Simulation summary

Within HSE, tetragonal YHfNi intermetallic in P4/nmm is found to have a density of states within about 0.4 eV of the Fermi energy of 0.733 states/eV per atom.
A substitutional Zn impurity at the Pt site (site 1 of 4) in tetragonal Mg2ZrPt9 intermetallic in P4/mmm (substitution level 1/18) was studied in HSE, where its density of states within about 0.4 eV of the Fermi energy equals 0.468 states/eV per atom.